{"compound": "Mg₂GaAl₃O₈", "space_group": "R3m, No. 160", "system": "neutral Mg on the Al site, 56-atom supercell, elemental reference states", "method": "r2SCAN meta-GGA", "formation energy E_f [eV]": 3.88}